At the RPBE + harmonic transition-state theory on rescaled r2SCAN geometries and vibrations level, interstitial bromine diffusion in Ti5Si3 [P6_3/mcm] (in the fastest direction, along [001]) (remark: not checked against measurements; one saddle of the network is mostly a move of host atoms, with an assumed prefactor) shows a log10 of the diffusivity in m²/s (100 °C) of -40.5, a log10 of the diffusivity in m²/s (400 °C) of -25.4, a log10 of the diffusivity in m²/s (800 °C) of -18.4, an activation energy of diffusion (Arrhenius slope at 400 °C) of 2.52 eV and a log10 of the diffusion prefactor D0 in m²/s (400 °C) of -6.6.

According to r2SCAN meta-GGA, F at the N site near the GaN(0001) interface with Al2O3 on top (4.7 Å into the GaN from interface 1, the Ga face, (0001), of GaN against Al2O3) (remark: one site in one model; shallow levels aren't counted) has a stable charge with the Fermi level at the VBM of GaN of 2 e and a stable charge with the Fermi level at the CBM of GaN of 0.00 e.

At the optB88-vdW on rev-vdW-DF2 geometries level, an ordered monolayer of the carboxylic acid C8H8O2 (R-COOH → RCOO* + ½ H2, R = benzyl) on bare Ir(111) (4.49 molecules per nm², 2 per cell) (remark: not checked against measurements; noisy by about 0.05 eV) shows a work function of the uncoated surface of 5.78 eV.

According to dielectric-dependent r2SCAN hybrid on r2SCAN geometries, magnesium on the indium sublattice at the P-core 30° Shockley partial dislocation in InP [F-43m] (Burgers vector 1/6⟨112⟩, line along ⟨110⟩, glide plane (111), core structure: glide set, with its core atoms paired along the line, one defect per 16.7 Å of line) (remark: the same calculation in r2SCAN missed its lab check in Si; includes the potential of a charged line, which depends on the cell) has a binding energy to the dislocation (positive if they attract, charge -1) of 0.40 eV.

According to rev-vdW-DF2, the elementary step MoOI4* + * → MoOI3* + I* on Mo5Si3(110) with Si termination (remark: this method puts whole depositions too far uphill) has a reaction energy (each species adsorbed separately) of -1.30 eV.

According to HSE06 hybrid DFT, an N dangling bond (backed by two Si) with Se in place of the N near the interface of Si3N4 on the polar faces of Al0.25Ga0.75N (3.3 Å into the amorphous Si3N4 from interface 1, the metal face, (0001), of Al0.25Ga0.75N against Si3N4) (remark: one site in one model; a metastable level; involves a charge at which the stack's own anions bond to each other; the carrier is trapped on other atoms nearby; this method missed its lab check) has a transition level above valence band of Al0.25Ga0.75N (+2/+1) of 1.10 eV and a transition level above valence band of Al0.25Ga0.75N (+2/0) of 1.01 eV.

According to r2SCAN+rVV10, the reaction 1/2 H2(g) → H(surface) on Rh(100) slab, initially bare, with H surface coverage of 10.5 atoms per square nanometre (1.15 nm² cell) (remark: this method missed its lab check; its electronic state is in doubt; r2SCAN+rVV10's magnetism here may be an artefact) has a mean reaction energy (from zero up to this coverage) of -0.63 eV and a mean reaction energy (from 7.0 per nm² up to this coverage) of -0.60 eV.

According to DFT-LDA, the SnS-type PbSnSSe monolayer with an upper Sn–S sublayer and a lower Pb–Se sublayer (relaxed from a polar start) (remark: not checked against measurements) has a lattice constant along the armchair axis of 4.258 Å, a lattice constant along the zigzag axis of 4.140 Å, a thickness between its outer atomic planes of 2.81 Å, a polar displacement of the metals along the armchair axis of 0.210 Å, an in-plane 2D polarization of 179 pC/m and an electrostatic potential step (vacuum above minus below) of -0.520 V.

According to r2SCAN meta-GGA, interstitial beryllium atom at a 30° Shockley partial dislocation in Si [Fd-3m] (Burgers vector 1/6⟨112⟩, line along ⟨110⟩, glide plane (111), core structure: glide set, with its core atoms paired along the line, one defect per 15.4 Å of line) (remark: this method missed its lab check) has a binding energy to the dislocation (positive if they attract, Fermi level 0.14 eV above the valence band) of 0.65 eV and a binding energy to the dislocation (positive if they attract, Fermi level 0.73 eV above the valence band) of 1.06 eV.

According to r2SCAN on HSE06 geometries, the complex formed by an aluminum-for-silicon substitution and silicon on the hafnium site in hafnon (HfSiO4) (charge 0, spin 1/2, about C1 symmetry, nucleus: O with 1 Si at 1.64 Å and 1 Hf at 2.12 Å, 2.18 Å from the atom with the most spin) (remark: a lower, rearranged state exists) has a quadrupole coupling eQVzz/h of ¹⁷O of 6.60 MHz and a net spin on the atom (in its Voronoi cell) of 0.429 electrons.

At the harmonic transition-state theory on r2SCAN+rVV10//rev-vdW-DF2 level, the reaction Al(N(CH3)2)2(CH3)* → Al(N(CH3)2)(CH3)* + N(CH3)2* on Al-terminated Al3Ti(110) precovered with 8.6 C per nm² (1.4 nm² cell) (remark: the same calculation in rev-vdW-DF2 missed its lab check on clean surfaces' barriers; the surface itself rearranges; the layer rearranges into a lower form than its reference; the layer has a lower arrangement that the search missed; counts from the reactant's rearranged layer; may include a further rebuilding of the surface) shows a log10 of the forward rate constant in s⁻¹ (200 °C) of 7.6, a log10 of the forward rate constant in s⁻¹ (300 °C) of 8.7, a log10 of the forward rate constant in s⁻¹ (400 °C) of 9.4 and a log10 of the backward rate constant in s⁻¹ (300 °C, per site at unit coverages) of 3.7.

According to r2SCAN+rVV10, an N atom (in H3N2; bonded to 2 H and N, and to Zn of the surface) of the adsorbed product of the step N2H4 → NHNH2* + H* (N2H4 dissociates at a bond to H) on bare wurtzite ZnO(10-10) (coverage 0.75 per nm²) (remark: the product may have lower forms) has a bond length N-H of 1.02 Å, a bond length N-N of 1.47 Å, a bond length N-Zn (to the surface) of 2.05 Å and a height above the adsorbate-free surface's top heavy atom of 1.7 Å.